DFT results

manganese aluminate spinel by revPBE → volume 10.3 Å³/atom